DFT results

MgInCl₃ (Pm3̄m, cubic)
functional: an independent-particle absorption spectrum (r2SCAN+rVV10, shifted to G0W0's gap)
birefringence at 230 nm: 0.000
refractive index at 230 nm: 2.33
calculated height of the onset of absorption above the band gap: 0.00 eV

PtCdSn (P4/nmm, tetragonal)
functional: r2SCAN, for the best-conducting or the mean polarisation
energy of the lowest plasmon for the best-conducting or the mean polarisation: 12.12 eV